Computed values

Within r²SCAN, an O atom (neighbours Ga at 1.85 Å (which has 4 O), Ga at 2.12 Å (4 O), In at 2.17 Å (6 O), In at 2.30 Å (6 O); 2.81 Å from the defect) at an O vacancy holding one H (charge -1; as H on metal; the missing O was bonded to 2 Ga and 1 Zn; nearest metals Zn at 1.5 Å, Ga at 1.7 Å, Ga at 2.1 Å, In at 3.3 Å and In at 3.8 Å) in low-density a-InGaZnO4 (ρ = 5.24 g/cm³) (remark: such values missed their lab check; a learned potential made the glass; metals trap two of the electrons, and in HSE06 such forms are almost never as stable as charge +1) is found to have a ¹⁷O QCC (C_Q) of -2.02 MHz and a quadrupolar asymmetry parameter ηQ of 0.47.